DFT results

At the rev-vdW-DF2 level, Ge3As2Te6 (R-3m) shows a formation energy of -0.05 eV per atom.

At the PBEsol level, Ti3C (P-6m2) shows a formation energy of -0.48 eV per atom.